First-principles data

N on O's site in amorphous InGaZnO4 (cooled at 270 K/ps) (mean over 4 sites with 2 In + 1 Ga around the defect's anion, Fermi level at the conduction band minimum, against ½N2 and ½O2) was studied in DFT-HSE06 (remark: a learned potential made the glass; not checked against measurements, and a related check on crystals missed; a single hole may be bound too weakly), where its energy of formation for charge state 0 equals 4.67 eV. Within rev-vdW-DF2, Ti(N(CH3)2)2 adsorbed on Si-terminated C49-TiSi2(021) (axes a < c < b) (remark: this method missed its lab check) is found to have an E_form using solid Ti and CH4, NH3 and H2 gases as references of 0.92 eV. CH2CHCCH2 adsorbed on the Ir(211) surface was studied in r²SCAN+rVV10//rev-vdW-DF2 (remark: the same calculation in rev-vdW-DF2 missed its lab check), where its ΔEf [CH4(g)/H2(g) reference] equals 2.57 eV. (CH3)3CN adsorbed on the Mo(110) surface was studied in optB88-vdW//rev-vdW-DF2 (remark: the same calculation in rev-vdW-DF2 missed its lab check), where its formation energy relative to CH4(g), NH3(g) and H2(g) equals 0.58 eV. RuH(PF2)2(PF3) adsorbed on Ru(0001) was studied in rev-vdW-DF2 (remark: this method missed its lab check), where its E_form using solid Ru and HF, PH3 and H2 gases as references equals -8.17 eV. RhCl on the (111) surface of rhodium precovered with 9.9 oxygen atoms per nm² (1.01 nm² surface supercell) was studied in rev-vdW-DF2 (remark: this method missed its lab check on clean surfaces; the layer rearranges into a higher form than its reference, and a lower one may exist; the search may have missed a lower arrangement of the layer), where its energy of formation from Rh(s), HCl(g) and H2(g) equals 1.00 eV and its adsorption energy relative to that on the clean surface (positive = destabilized) equals 0.77 eV. one added water molecule (whole or as two hydroxyls) in amorphous In-Ga oxide (In:Ga = 1:2) (at a site beside a void where it rests at charge 0 as two hydroxyls, with O bonded to Ga at 1.92 Å, Ga at 2.12 Å, In at 2.48 Å, and O bonded to Ga at 1.98 Å, Ga at 1.98 Å, Fermi level at the conduction band minimum, against water vapour) was studied in DD-PBE0 (remark: a learned potential made the glass; not checked against measurements, and a related check on crystals missed; without dispersion; one site in one model), where its energy of formation for charge state 0 equals -0.94 eV. Within DD-PBE0, substitutional N on the O site in amorphous Ga-Zn-O (Ga:Zn = 1:5) (EF = EC, relative to ½N2 and ½O2, O site with Zn neighbors at 1.90, 1.95, 1.99 and 2.06 Å in the pristine host) (remark: a learned potential made the glass; not checked against measurements, and a related check on crystals missed; one site in one model) is found to have an energy of formation for charge state +1 of 6.55 eV and an energy of formation for charge state -1 of 3.11 eV. Co(CO)(NO)* on Si-terminated CoSi2(111) was studied in RPBE//rev-vdW-DF2 (remark: the same calculation in rev-vdW-DF2 missed its lab check), where its ΔE_form, energy zero set by solid Co and CH4, H2O, NH3 and H2 gases equals 3.93 eV.